Computed values

[r2SCAN molecular dynamics] AlN(0001) with a 75:25 NH2/NH3 termination of the top Al atoms, recoil ejection of Al(NH2) from the surface, centre-of-mass kick of 13.92 eV on Al(NH2) along the outward normal, anchored by 3 Al-N bonds, Al 2.42 Å under the highest atom, 1.00 nm² cell, 0 K, one trajectory, fragment defined as the kicked atoms plus attached ligands, excluding any that came off (remark: may be off, as the trajectory didn't conserve energy well): force pulling the departing fragment back (at 372.81 fs) = 1.72 eV/Å, force pulling the departing fragment back (at 416.59 fs) = 1.11 eV/Å
[r2SCAN molecular dynamics] aminated monoclinic HfO2(001) with 3.8 bridging NH2 and 3.8 bridging OH per nm², recoil ejection of Hf from the surface, kick along the outward normal to the Hf atom, which has 5 Hf-O and 1 Hf-N bonds to the surface and lies 2.15 Å below the highest atom, 1.06 nm² cell at 0 K, one trajectory after a recoil of 12.29 eV, the departing fragment being the kicked atoms with any ligands that hung on them, less any that have broken away (remark: may be off, as the trajectory didn't conserve energy well): force pulling the departing fragment back (at 14.8 fs) = 6.84 eV/Å, force pulling the departing fragment back (at 31.3 fs) = 4.71 eV/Å, force pulling the departing fragment back (at 50.8 fs) = 3.78 eV/Å, force pulling the departing fragment back (at 76.3 fs) = 4.41 eV/Å, force pulling the departing fragment back (at 109.3 fs) = 0.42 eV/Å, force pulling the departing fragment back (at 154.3 fs) = -0.58 eV/Å
[r2SCAN molecular dynamics] Si(100)-(2×1), with one H on each dimer atom, then modified (H replaced by Br: 0.8 per nm²), recoil ejection of SiBr from the surface, kick along the outward normal to the group SiBr as a whole, which has 3 Si-Si bonds to the surface and whose Si lies 2.08 Å below the highest atom, 1.18 nm² cell at 0 K, one trajectory after a recoil of 19.06 eV, the departing fragment being the kicked atoms with any ligands that hung on them, less any that have broken away: force pulling the departing fragment back (at 9.02 fs) = 3.37 eV/Å, force pulling the departing fragment back (at 18.4 fs) = 4.54 eV/Å, force pulling the departing fragment back (at 28.01 fs) = 3.86 eV/Å, force pulling the departing fragment back (at 37.96 fs) = 2.59 eV/Å, force pulling the departing fragment back (at 50 fs) = 1.72 eV/Å, force pulling the departing fragment back (at 60.77 fs) = 1.80 eV/Å